Simulation summary

Calculations on ScInN2 (space group C2/m) with PBEsol (remark: doubtful: it includes the strain energy of another functional's geometry) yield a formation energy per atom of -0.9 eV per atom.
Calculations on Al8BSi5 (space group R-3m) with PET-OMat-S (machine-learned potential) yield a formation energy per atom of 0.3 eV per atom.
With vdW-DF-C09, we obtain for La2Ba2CuO6 (space group I4/mmm) a formation energy per atom of -2.8 eV per atom.
Calculations on ZrSnS4 (space group P-4m2, no. 115) with LDA (remark: doubtful: it includes the strain energy of another functional's geometry) yield a formation energy per atom of -0.9 eV per atom.
Calculations on ordered In0.25Ga0.75Se (space group P3m1, no. 156) with PET-OMat-S+D3(BJ) (machine-learned potential) yield a formation energy per atom of -0.5 eV per atom.
With SCAN, we obtain for Hf2W (space group Fmmm, no. 69) (remark: doubtful: it includes the strain energy of another functional's geometry) a formation energy per atom of 0.2 eV per atom.
Calculations on gamma-CuTi-type ZrAg with LDA yield a formation energy per atom of -0.2 eV per atom.
Calculations on V4P (space group Pm-3m) with PBEsol (remark: doubtful) yield a formation energy per atom of 0.4 eV per atom.